r²SCAN+D3(BJ) predicts that Au3As (space group Pm-3m, no. 221) has a volume of 29 Å³ per atom.
vdW-DF2 gives Nb3CN2 (space group Amm2, no. 38) a volume of 13 Å³ per atom.
GFN1-xTB (tight binding) predicts that In2GaP2As (space group I-4m2, no. 119) (+1.5% (001) biaxial strain) has a volume of 25 Å³ per atom.
DFT (LDA) predicts that Zr2As2TeSe (space group Imm2, no. 44) has a volume of 21 Å³ per atom.